DFT results

Ti3AlC (C2/m), Au substituting for Ti, 1 in 21 | vdW-DF-cx (remark: doubtful: it includes the strain energy of another functional's geometry) | substitution energy 2.16 eV
zinc oxide (ZnO) (R3m, #160), nitrogen substituting for oxygen (NO) (site 3 of 4), 25% N substitution | rMS-RPBEl | calculated electronic gap between occupied and empty levels 0.000 eV
silver indium telluride (AgInTe₂) (Pna2₁, #33), (010) face, 13.6 Å thick | N12-SX | calculated smallest direct gap 1.595 eV [experimental value: bulk AgInTe2 (I-42d): smallest direct gap = 1.12 eV (300 K, absorption)]
K2YO6I (Fm-3m), (110) surface, 11.6 Å film | DFT-HSE06 | calculated smallest direct gap 3.475 eV
Cd₂Rb₂SSe₂ (C2/m, #12), (110) face, 4.1 Å thick | DFT-PBEsol | electron affinity 2.28 eV
CsCuS (Cmcm) | r2SCAN+SOC | conduction-band effective mass 0.41 m₀
PbCdSn2Se4 (Pm), neutral Sn vacancy (site 2 of 2), 32-atom cell, from the pure elements | rVV10 | formation enthalpy 1.26 eV
AlGa₃N₃P (Pm, #6), silicon substituting for gallium (SiGa) (site 1 of 3), 1/12 substitution | DFT (LDA) | calculated electronic gap between occupied and empty levels 0.000 eV
Ni₅Co₃Ge₈ (Pm, #6), antimony substituting for germanium (SbGe) (site 2 of 8), 1/16 substitution | r2SCAN+SOC | substitution energy 0.39 eV
VTi₂WO₈ (Cmmm, #65), phosphorus substituting for oxygen (P_O) (next to 2 Ti and 1 V), 1/16 substitution | r2SCAN+D3(BJ) (remark: not the ground state) | electronic density of states near the Fermi level (within about 0.4 eV) 0.297 states/eV per atom | spin polarization P close to the Fermi level 53.67 % | total spin moment ms of the cell 5 μB | max. atomic spin moment ms 2.069 μB
CuPtFe (Imm2, #44), (100) face, 4.0 Å thick | DFT-HSE06 | net magnetic moment μ 1.31 μ_B/atom
La₃As₂S (Immm, #71), (100) face, 8.5 Å thick | DFT-PBEsol | calculated bandgap 0.00 eV